Computed values

Ba1 O17 V10 (No. 15) by r²SCAN+U → bulk modulus 176 GPa
As2 Hf1 (No. 62) by DFT-r2SCAN → bulk modulus 122 GPa
Fe1 Ga3 N3 O9 Zn8 (No. 1) by DFT-r2SCAN → bulk modulus 156 GPa
In1 P2 Sc1 (No. 156) by r²SCAN+rVV10 → bulk modulus 76 GPa
bixbyite Ga$_{2}$O$_{3}$ by DFT-r2SCAN → bulk modulus 213 GPa; vs experimental value: Ga2O3 (β, C2/m): bulk modulus = 202 GPa
Mo1 O6 Te1 (No. 150) by r²SCAN+U → bulk modulus 96 GPa
Ba9 Hg2 Se9 (No. 139) by r²SCAN+rVV10 → bulk modulus 37 GPa
Hf5 N10 Y4 (No. 10) by DFT (LDA) → bulk modulus 208 GPa
Pd6 Ti1 W1 (No. 194) by DFT-r2SCAN → bulk modulus 218 GPa
Li7 Nb1 O6 (No. 146) by DFT-r2SCAN → bulk modulus 102 GPa
Bi1 Li1 O3 (No. 52) by DFT-r2SCAN → bulk modulus 89 GPa
Mn3Zn2N (P4132) by DFT-r2SCAN → bulk modulus 99 GPa